First-principles data

Q: What does r2SCAN on HSE06 geometries give for the Ge-Li pair (Ge_Al–Li_Al) in wurtzite aluminum nitride (charge 0, spin 1/2, about Cs symmetry, nucleus: Al with 4 N at 1.87 to 1.91 Å, 1.89 Å from the atom with the most spin, mean of 2 alike) (remark: the isotropic part lacks core polarization)?
A: The a_iso(²⁷Al) is -25.9 MHz and the ²⁷Al dipolar hyperfine coupling b (A_∥ = a_iso + 2b) is 0.72 MHz.